## intermetallic Au₃InAl in P2₁/m, #11
PET-MAD-S 1.6 (machine-learned potential) results
E_form: -0.26 eV/atom

## TiNb₇Al₄C₄ (titanium niobium aluminum carbide) in P3m1, #156
vdW-DF3-opt1 results
remark: doubtful: it includes the strain energy of another functional's geometry
E_form: -0.62 eV/atom

## Y₂CuS₂Te₂O₁₄ in P1̄, #2
DFT-PBEsol results
E_form: -1.93 eV/atom

## Hf3ZrPt4Ga2Bi2 in C2
DFT-PBEsol results
E_form: -0.83 eV/atom

## K₂SrZn₂S₄ (potassium strontium zinc sulfide) in C2/m, #12
PBEsol+D3(BJ) results
remark: doubtful: it includes the strain energy of another functional's geometry
E_form: -1.46 eV/atom

## intermetallic MgSc₄PdCu₂ in R3̄m, #166
DFT (LDA) results
remark: doubtful: it includes the strain energy of another functional's geometry
E_form: -0.32 eV/atom

## Au₃InGaSb (gold indium gallium antimonide) in P2₁/m, #11
rev-vdW-DF2 results
remark: doubtful: it includes the strain energy of another functional's geometry
E_form: -0.14 eV/atom

## U₂S₃OCl₄ in R3m, #160
rVV10 results
E_form: -1.56 eV/atom

## intermetallic TaRu₃Co₂Al₄ in Amm2, #38
BEEF-vdW results
remark: doubtful: it includes the strain energy of another functional's geometry
E_form: -0.60 eV/atom

## intermetallic TiVWCo₉ in R3m, #160
DFT-r2SCAN results
remark: doubtful: it includes the strain energy of another functional's geometry
E_form: 0.00 eV/atom

## Ca₂ScAgTe₄ (calcium scandium silver telluride) in P2/m, #10
DFT-r2SCAN results
E_form: -1.35 eV/atom

## MgCdI₄ (magnesium cadmium iodide) in P2/m, #10
DFT (LDA) results
E_form: -1.28 eV/atom

## CGe₃ in Pmmn, #59
DFT-HSE06 results
remark: doubtful: it includes the strain energy of another functional's geometry
E_form: 0.44 eV/atom

## intermetallic Nb₂CuAl₃ in P6₃/mmc, #194
PET-OMat-S (machine-learned potential) results
E_form: -0.39 eV/atom

## Sb₆S₂Te₇ in C2/m, #12
DFT-HSE06 results
E_form: -0.12 eV/atom

## monoclinic AlNbO4 in C2/m
DFT-r2SCAN results
E_form: -3.16 eV/atom

## intermetallic RuAl₃ in P4₂/mnm, #136
DFT-PBEsol results
E_form: -0.46 eV/atom

## HfTiS₂Se₂ in Pm, #6
r2SCAN+rVV10 results
remark: doubtful: it includes the strain energy of another functional's geometry
E_form: -1.56 eV/atom

## intermetallic Mg₂Y₃In in P4/mmm, #123
r2SCAN+D3(BJ)-ATM results
E_form: -0.32 eV/atom

## intermetallic FeCo₃Ga₂ in P4/mmm, #123
PET-OMat-S (machine-learned potential) results
E_form: -0.20 eV/atom

## Zr2TiV3N8 in Cm
PET-OMat-S (machine-learned potential) results
E_form: -1.24 eV/atom

## YAgOSe in R3̄m, #166
DFT-PBEsol results
E_form: -1.92 eV/atom

## Ba₂HgSb₂ (barium mercury antimonide) in Cmc2₁, #36
GAM results
remark: doubtful: it includes the strain energy of another functional's geometry
E_form: -0.48 eV/atom

## Pd₃TeSe₃ in Cm, #8
SG4 results
remark: doubtful: it includes the strain energy of another functional's geometry
E_form: -0.31 eV/atom

## Sr₄Mg₂BiP₃ (strontium magnesium bismuth phosphide) in Cm, #8
DFT-r2SCAN results
E_form: -1.14 eV/atom

## intermetallic SrAu₂Cu in R3̄m, #166
PBEsol+D3(BJ) results
remark: doubtful: it includes the strain energy of another functional's geometry
E_form: -0.34 eV/atom

## HgIn₄P₄S in R3m, #160
DFT (LDA) results
remark: doubtful: it includes the strain energy of another functional's geometry
E_form: -0.23 eV/atom

## zinc diarsenide (ZnAs₂) in P2₁/c, #14
SCAN+rVV10 results
remark: doubtful: it includes the strain energy of another functional's geometry
E_form: -0.16 eV/atom
observed: formation enthalpy = -41.8 kJ/mol, or -0.144 eV/atom (single crystal, 298.15 K)

## Ag₂Cu₄AsPS₈ in Pm, #6
MS-PBEl results
remark: doubtful: it includes the strain energy of another functional's geometry
E_form: -0.11 eV/atom

## In₃Ga₃SeTe₅ in Cm, #8, 2D sheet, 1 layer
r2SCAN+D4 results
E_form: -0.40 eV/atom

## intermetallic Y₂ScZn in P4mm, #99
DFT-PBEsol results
E_form: -0.15 eV/atom

## Zr₃Ti₃Ta₂N₂ (zirconium titanium tantalum nitride) in Fmmm, #69
TM results
remark: doubtful: it includes the strain energy of another functional's geometry
E_form: -0.71 eV/atom